Computed values

MnPtSb (F-43m), (110) surface, 4.4 Å film by BLYP -> net magnetization 1.36 μ_B/atom
Fe$_{14}$CoPd (Pm-3m) by GGA-PBE -> net magnetization 2.34 μ_B/atom
(001) eta-diiron carbide surface, 4.2 Å slab by GGA-PBE -> net magnetization 1.35 μ_B/atom
CoCu$_{2}$, (001) film, thickness ~11 Å, Ag replacing the outermost Cu atoms by BLYP -> net magnetization 0.52 μ_B/atom
(100) CoFe surface (Cmmm), 4.2 Å slab by GGA-PBEsol -> net magnetization 2.29 μ_B/atom
CdO, (110) film, about 9 Å thick, with Ni for the outermost Cd by WC -> net magnetization 0.21 μ_B/atom
TiV$_{3}$O$_{8}$ (Immm) by r²SCAN -> net magnetization 0.25 μ_B/atom
(010) Fe$_{3}$Co surface (Cmmm), 7.9 Å slab by GGA-PBEsol -> net magnetization 2.35 μ_B/atom
WTiNbVO$_{8}$ (Pm) by DFT-LDA -> net magnetization 0.15 μ_B/atom
Cr3Fe4 (C2/m), (100) surface, 8.3 Å film by GGA-PBEsol (remark: doubtful) -> net magnetization 1.46 μ_B/atom
(11-20) copper chromium disulfide surface (R3m), 5.2 Å slab by GGA-PBEsol -> net magnetization 0.75 μ_B/atom
(110) CoPt$_{2}$Ni surface (Pmmm), 8.7 Å slab by GGA-PBE -> net magnetization 0.84 μ_B/atom
barium nickel fluoride (Cmc2$_{1}$) by GGA-PBE -> net magnetization 0.33 μ_B/atom
CoAg, (11-20) film, about 8 Å thick ({110} on the underlying cubic axes) by GGA-PBE -> net magnetization 0.88 μ_B/atom
hcp Ni (P63/mmc), (10-10) surface, 4.3 Å film by GGA-PBE -> net magnetization 0.72 μ_B/atom
titanium mononitride (P-6m2) by GGA-PBE -> net magnetization 0.24 μ_B/atom